Simulation summary

When Ru12AlGa2 in I4/m is calculated with PET-OMat-S (machine-learned potential), the stiffness matrix element C44 is 103.8 GPa, the highest Γ-point phonon frequency of the simulation cell is 290.7 cm^-1, the energy of mixing ΔE_mix (reference states: Ru4Ga and Ru4Al, both in space group I4/m) is -0.866 meV/atom, the polycrystalline Poisson's ratio ν (Hill average) is 0.337, the polycrystalline longitudinal sound velocity is 5.786 km/s and the transverse sound velocity v_t of the polycrystalline aggregate is 2.869 km/s.